Computed values

crystal & case & functional & remark & computed mean energy of the lowest majority-spin In p level in the gap (above the valence band edge) [eV] & computed bottom of the lowest majority-spin In p level in the gap (above the valence band edge) [eV] & computed top of the lowest majority-spin In p level in the gap (above the valence band edge) [eV] & filling of the lowest majority-spin In p level in the gap [%] & share on In of the lowest majority-spin In p level in the gap [%] \\
\hline
4H-SiC (P63mc) with In on 6.25% of the C sites (3.0×10²¹ cm⁻³) & periodic array of neutral dopants, site beside 4 Si (hexagonal), at the undoped r2SCAN lattice, site symmetry 3m, no spin-orbit coupling & LAK on r²SCAN geometries & not checked against measurements; another form is close in energy, and other methods may prefer it & 2.08 & 1.41 & 2.72 & 87 & 33 \\